* tetragonal KSbF6(102) surface (P4_2/mcm): r²SCAN specific surface energy 0.1 J/m2
* Ni4TlPb4Bi8 (Pm): r²SCAN formation energy from the elements 0.0 eV/atom
* Pb10Ir6O27 (R3m): r²SCAN net spin moment 0.0 Bohr magnetons per atom
* CaCoSi2(100) surface (Cmcm), nonmagnetic calculation: r²SCAN workfunction 3.9 eV
* LiPt2Cu3(113) surface (Pmmm): r²SCAN (remark: on (113), with the saddle 0.09 eV below the gas) kinetic barrier to dissociative adsorption of H2O gas with the r2SCAN meta-GGA 0.00 eV
* TiMoC2 (P63/mmc): r²SCAN V/N 10 Å3/atom
* RbTbS2(10-14) surface (R-3m): r²SCAN specific surface energy 0.4 J/m2
* Bi3O3(AsO4) (R3m), (13-41) surface plane: r²SCAN specific surface energy 0.5 J/m2
* Sr3SiO5 (P4/ncc): r2SCAN+U, at the excited state's structure Ce³⁺ 5d level depth below the CBM 1.39 eV
* HgCd3In8Se16 (P-4): r2SCAN+rVV10 V/N 29 Å3/atom
* La2BiO2 (P21/c): r²SCAN V/N 24 Å3/atom
* RbSc3Zr4B12O2 (P-6m2): r²SCAN formation energy from the elements -1.3 eV/atom
* WBSe3 (P-3m1): rev-vdW-DF2 formation energy from the elements -0.4 eV/atom
* Li4ZnTeO6(001) surface (Fddd): r²SCAN specific surface energy 0.6 J/m2
* KTaWO6 (Cc): HSE06 V/N 15 Å3/atom
* Ba2MgZn3As4 (P4_2/mcm): HSE06 calculated direct gap Eg^dir 0.57 eV, calculated E_gap with SO coupling 0.52 eV
* rock salt YTe: r²SCAN mass per unit volume 6.14 g cm⁻³, cohesive energy per atom 4.71 eV/atom, total density of states (TDOS) at EF 0.573 per eV per atom
* LaYO3 (R3c): an estimate of Ce³⁺'s light (r2SCAN+U ΔSCF and a learned potential's force constants) estimated Stokes shift for trivalent cerium 1.03 eV, estimated PL linewidth of each Ce(III) doublet component at T = 300 K 408 meV
* Co3PtCu2 (P-3m1), (0001) surface, slab: large: r²SCAN carbon adsorption energy calculated with the r²SCAN functional 3.96 eV, CH3 adsorption energy using the regularized-restored SCAN (r²SCAN) functional 0.83 eV, difference in adsorption energy (C minus CH3) at the r2SCAN level 3.13 eV
* Cs2Zr10Se15 (P321): r²SCAN net spin moment 0.0 Bohr magnetons per atom
* Mn2NbGa (Fm-3m): OFR2 V/N 13 Å3/atom
* B3 AlP: HSE06 m*_DOS,h (HSE06) 1.58 m_e, Nv*K* for holes (HSE06) 3.5, smallest eigenvalue of the HSE06 hole effective mass tensor 0.69 m_e, HSE06 hole effective mass along the heaviest direction 0.69 m_e, HSE06 minimum direct VB1–VB2 splitting near the VBM 0.00 eV, assured hole Fermi surface complexity factor (HSE06) 3.5
* Sr3B2N4 (Fd-3m): r²SCAN formation energy from the elements -1.3 eV/atom
* NbO(PO4) (P4/n): rev-vdW-DF2 mass per unit volume 4.01 g cm⁻³, signed distance to the hull of all other phases (positive above) -43 meV/atom